Within GAM, tetragonal Hf1 Nb4 Ta3 in No. 139 (remark: doubtful: it includes the strain energy of another functional's geometry) is found to have a formation energy of 0.1 eV per atom.